| formula | case | theory | remark | result |
|---|---|---|---|---|
| the gas-phase dissociative ionization e⁻ + NbBr2 → NbBr⁺ + Br + 2 e⁻ | - | r2SCAN-D4//ωB97X-D3(BJ) | not checked against measurements | reaction threshold energy from thermochemistry at 0 K 11.56 eV |
| amorphous In-Ga-Zn oxide (In:Ga:Zn = 1:3:6) | O atom (bonded to 1 In, 1 Ga and 2 Zn at 2.01 to 2.19 Å), defect-free, quenched sample 2 | r2SCAN | such values missed their lab check; a learned potential made the glass; the sign means little, as η is near 1 | nuclear quadrupole coupling constant C_Q of ¹⁷O 2.68 MHz; EFG asymmetry parameter η 0.92 |
| amorphous SiO2 with 2.1 OSiMe3 and 2.1 OH per nm² | surface C atom (bonded to 3 H and Si; 0.3 Å below the surface's top heavy atom; one of 9 alike) | r2SCAN+rVV10 | one small patch, and a learned potential made the glass; the surface is metastable, as it has a lower form | interatomic distance between bonded C and H atoms 1.09 Å; interatomic distance between bonded C and Si atoms 1.86 Å |
| amorphous phase of InGaZnO₄ (3 K/ps quench) | O atom (neighbours Zn at 1.98 Å (which has 4 O), In at 2.13 Å (6 O), Ga at 2.18 Å (5 O), In at 2.20 Å (6 O)), defect-free, quenched sample 1, 1 eV broadening, energy scale calibrated to ZnO's measured peak | r2SCAN with a full core hole | such values missed their lab check; a learned potential made the glass | E_onset (O K-edge, σ = 0.25 Mb) 532.13 eV; center of mass of the O K-edge XAS spectrum between 528 and 548 eV 538.20 eV; photon energy of the 1st of 2 absorption maxima at the oxygen K edge 533.8 eV; O K-edge photoabsorption peak location (no. 2 of 2) 538.6 eV |